Simulation summary

Q: What does r2SCAN on HSE06 geometries give for a Mo_Zn center in wurtzite zinc monoxide [P63mc] (charge +2, spin 1, about C3v symmetry, nucleus: Zn with 4 O at 1.92 to 2.13 Å, 3.05 Å from the atom with the most spin, mean of 3 alike)?
A: The CQ(⁶⁷Zn) is 32.8 MHz and the integrated spin magnetization in the atom's Voronoi volume is 0.009 electrons.